elemental ruthenium (Ru) (P6_3/mmc, hexagonal), substitutional-interstitial Ta-C pair (Ta on the Ru site), 96-site supercell, pair separation 2.12 Å, 4 common host neighbors, C coordinated by 5 Ru / r2SCAN / change in the relaxation volume on pairing: -0.2 Å³ / largest displacement of a host atom: 0.14 Å / Bader charge of Ta: 1.45 e / shortest Ta-Ru distance: 2.59 Å / displacement of Ta off the lattice site: 0.13 Å / Bader charge of C: -0.98 e